Calculated properties

- Ge3Pb3C4 [No. 160]: MS-PBEl mean density of states in a window of roughly ±0.2 eV centred on EF 0.305 states/eV per atom